{"formula": "aluminum nitride (AlN)", "case": "Mg atom occupying an Al lattice site adjacent to a Ti atom occupying an Al lattice site (Mg_Al–Ti_Al), charge -1, spin 1/2, about Cs symmetry, nucleus: Al with 4 N at 1.84 to 1.90 Å, 3.12 Å from the atom with the most spin, mean of 2 alike", "xc": "DD-PBE0 on HSE06 geometries", "remark": "the isotropic part lacks core polarization", "²⁷Al isotropic hyperfine coupling constant [MHz]": 7.35, "²⁷Al dipolar hyperfine coupling b (A∥ = a_iso + 2b) [MHz]": 0.91}